Computed values

Task: estimate the DFT-r2SCAN result for Na_{Zr} in ordered Hf0.5Zr0.5O2 [Cmmm, orthorhombic] (remark: this charge state isn't settled).
Answer: distance from the Na atom to its nearest neighbour, O (charge +1) 2.13 Å and displacement of the Na atom from the lattice site (charge +1) 0.26 Å

Q: What does DFT-r2SCAN give for Na_{i} in orthorhombic lead zirconium oxide?
A: The distance from the Na atom to its nearest neighbour, O (charge +1) is 2.16 Å.